Computed values

[rev-vdW-DF2] bare Al(111) substrate, ordered monolayer of the phosphonic acid C12H24F3O3P (R-PO(OH)2 → RPO3H* + ½ H2, R = 12,12,12-trifluorododecyl), 4.84 molecules per nm², 1 per cell (remark: this kind of calculation missed its lab check; such tilts were far too large): chain tilt with respect to the substrate normal = 34 deg
[DFT-HSE06] 3C-CSi, B_C–P_Si center, 3C polytype, charge +1, spin 1/2, about Cs symmetry, nucleus: B with 1 P at 1.86 Å and 3 Si at 1.95 to 2.02 Å, part of the defect and with the most spin (remark: probably depends on the cell's size; in a test radical the isotropic part was over 25% off the all-electron value): a_iso(¹¹B) = 10.6 MHz, ¹¹B anisotropic hyperfine constant b (A∥ = a + 2b) = 22.5 MHz